First-principles data

DFT-HSE06 run on ordered Hf0.5Zr0.5O2 (Pc), Al_{Zr}–W_{Hf} pair, an ordered alloy, in its lowest form at each charge (remark: the supercell may bias an open shell's anisotropy; its two charges lie on unlike sites or axes; it may have changed its form; a charge isn't stable at this strain; not checked against measurements) finished: thermodynamic transition level ε(0/-1) relative to the valence band maximum under +2% biaxial strain in the (001) plane = 3.643 eV